{"formula": "WMo₃S₄Se₄", "sg": "P3m1", "case": "biaxially strained by +2% in the (0001) plane", "xc": "GFN1-xTB (tight binding)", "remark": "doubtful: it relaxed to a cell whose proportions differ from the given one's by over 8%", "electron band mass [m0]": 0.87}
{"formula": "SrGa₂As₂", "sg": "P2₁/c", "case": "biaxially strained by -2% in the (001) plane", "xc": "TASK", "electron band mass [m0]": 0.35}
{"formula": "YTlOSe", "sg": "Pmm2", "case": "-0.8% biaxial strain in the (010) plane", "xc": "PBEsol", "electron band mass [m0]": 0.43}
{"formula": "PbSiN₂", "sg": "P3m1", "xc": "PBE+D3(BJ)", "remark": "doubtful", "electron band mass [m0]": 0.59}
{"formula": "Na₆GeWO₈", "sg": "P2", "case": "in the Na₆SnWO₈ lattice", "xc": "PBEsol", "electron band mass [m0]": 0.84}
{"formula": "Mg2TiSiO6", "sg": "R3", "xc": "mBJ", "remark": "doubtful", "electron band mass [m0]": 3.66}
{"formula": "Sc2CH2", "sg": "I-4m2", "xc": "PBEsol", "electron band mass [m0]": 2.04}
{"formula": "LiLaTi₂O₆", "sg": "I-42m", "case": "3 GPa", "xc": "RPBE", "remark": "doubtful", "electron band mass [m0]": 0.75}
{"formula": "Ti₂SiO₆", "sg": "C2", "case": "-3% strain applied along the [001] axis", "xc": "PBE", "remark": "doubtful", "electron band mass [m0]": 1.80}
{"formula": "Zn3SeTe2", "sg": "Cmc21", "xc": "GLLB-SC", "electron band mass [m0]": 0.10}
{"formula": "InYAlN₃", "sg": "P2₁", "xc": "PBE", "electron band mass [m0]": 0.39}
{"formula": "RbAu₃O₂", "sg": "P-3m1", "xc": "PBE+D3", "electron band mass [m0]": 1.38}
{"formula": "SrPbTi₂O₆", "sg": "Fm-3m", "xc": "PBEsol", "remark": "doubtful", "electron band mass [m0]": 0.59}
{"formula": "Sc₂InAlN₄", "sg": "P2/m", "case": "biaxially strained by -3% in the (010) plane", "xc": "WC", "remark": "doubtful", "electron band mass [m0]": 0.48}
{"formula": "β-InSe", "measured": "InSe (phase not stated): electron mass = 0.143 m_e", "xc": "PBE+D3(BJ)", "electron band mass [m0]": 0.07}
{"formula": "NaNbS₂", "sg": "P6₃/mmc", "case": "(10-10) plane strained biaxially by +3%, remaining dimensions unchanged", "xc": "PBEsol", "remark": "doubtful", "electron band mass [m0]": 0.55}